Calculated properties

indium phosphide, defect pair of silicon at the indium position and a vacant indium site, charge -1, C1 symmetry, local vibrational mode: the 7th highest of 7, in a phonon gap by r²SCAN (remark: its lab check passed, but had no case like this; a nearby empty level may soften the modes too much) → harmonic vibrational frequency shift on substituting ³⁰Si for the defect's ²⁸Si -2.0 cm⁻¹
gallium nitride, defect pair of boron at the gallium position and manganese at the gallium position, charge 0, C1 symmetry, local vibrational mode: the 6th highest of 9, in a phonon gap by r²SCAN (remark: its lab check passed, but had no case like this) → Δω_harm (¹¹B→¹⁰B at defect B) 4.2 cm⁻¹
zinc-blende GaAs (F-43m), As on Ga's site next to B on Ga's site, charge +2, Cs symmetry, local vibrational mode: the 2nd highest of 3 by r²SCAN → Δω_harm (¹¹B→¹⁰B at defect B) 22.7 cm⁻¹
cubic Y2O3 (Ia-3), N on O's site next to a vacancy of Y, charge +4, C1 symmetry, local vibrational mode: the highest of 6, mainly a stretch of O-N by r²SCAN (remark: its lab check passed, but had no case like this) → harmonic ¹⁴N → ¹⁵N isotope shift for the defect N atom -34.2 cm⁻¹, harmonic wavenumber shift Δν for ¹⁸O-for-¹⁶O substitution at one oxygen atom 1.24 Å from the defect's nitrogen -17.3 cm⁻¹